r2SCAN gives SrPbCdO2Br2 (space group Cm) a shortest Cd–O distance of 2.09 angstrom, a shortest Pb–O distance of 2.27 angstrom, a shortest Sr–O distance of 2.43 angstrom and a shortest Cd–Br distance of 2.95 angstrom.
r2SCAN gives Pt5Ba2Si (space group I4mm, No. 107) an average Bader volume of Ba of 24.9 Å3, an average Bader volume of Pt of 24.7 Å3 and an average Bader volume of Si of 9.0 Å3.
r2SCAN+U+rVV10 shifted to the HSE06 gap predicts that WFr2Br6 (space group Fm-3m, No. 225) has an α_dir(589 nm) of 4.2 per μm and an ideal solar cell efficiency for a 0.5 μm thick absorber with direct absorption only of 19.7 %.
r2SCAN predicts that Ag3Sn (space group Pm-3m) has an absorption cross section per unit volume of a small sphere in water from 400 to 700 nm of 20 μm²/μm³ and an absorption cross section per unit volume of a small sphere in water from 700 to 1350 nm of 2.2 μm²/μm³.
r2SCAN + SOC gives CoMnTiHf (space group P4mm, No. 99) a local orbital moment on Mn for spin quantisation along the a axis of 0.000 Bohr magnetons and a local orbital moment on Co for spin quantisation along the a axis of 0.042 Bohr magnetons.
r2SCAN predicts that YRhIr (space group Imma) has an imaginary part of the interband dielectric function at 3 eV of 15 and an imaginary part of the interband dielectric function at 5 eV of 7.0.
r2SCAN+U gives Zn3Al4Cr2O12 (space group C2/m) a DOS effective mass md* of the conduction band of 1.2 m₀, an effective density of states for electrons at room temperature of 3.3e+19 cm^-3, an energy of the next same-spin conduction band above the lowest conduction band of 0.12 eV, an absolute energy difference between the majority- and minority-spin conduction band edges of 0.11 eV, a mh* of 7.3 m₀ and a density of states effective mass of holes of 6.5 m₀.
r2SCAN predicts that Pd6GeSb2 (space group P-62m, No. 189) has a width of the energy range where the principal components of Re ε differ in sign of 0.00 eV and an average imaginary part of the interband relative permittivity (800–2500 nm) of 32.
r2SCAN predicts that Sn4Au6Ba (space group P-6, No. 174) has a heat of formation of -0.3 eV atom⁻¹.
r2SCAN predicts that NbSrF6 (space group R-3m, No. 166) has an electric field gradient Vzz at Sr of 0.58 ×10²¹ V/m², a η of the EFG at Sr of 0.00, a Sr NQCC (absolute value) of 4.28 MHz, a highest Sr NQR frequency of 0.713 MHz, an electric field gradient Vzz at Nb of -13.7 ×10²¹ V/m² and a η of the EFG at Nb of 0.00.
r2SCAN + SOC predicts that Co6WV (space group P-6m2, No. 187) has a magnetic anisotropy energy density of -1.65 MJ/m³, a MCA energy of -0.13 meV per magnetic atom and a spin magnetization μ₀M of 0.38 T.
r2SCAN gives Ni3Al5 (space group C2/c) an imaginary part of the interband dielectric function at 3 eV of 15 and an imaginary part of the interband dielectric function at 5 eV of 12.